Ta2IrAl3 (P63/mmc) by r2SCAN => phonon-limited resistivity at 300 K along the most conductive direction (r2SCAN) 28.87 μΩ·cm, ratio of the largest to the smallest principal resistivity calculated with r2SCAN 2.15, ρph(77 K) from Ziman's formula with r2SCAN 7.94 μΩ·cm, temperature coefficient of the phonon-limited resistivity at 300 K in r2SCAN 0.362 % per K, Drude relaxation time at 300 K (r2SCAN) 9.6 fs, r2SCAN plasma frequency 3.37 eV